Simulation summary

With optB86b-vdW, we obtain for tetragonal LaSb2Te5 in P4/nmm an energy of formation of -0.55 eV per atom.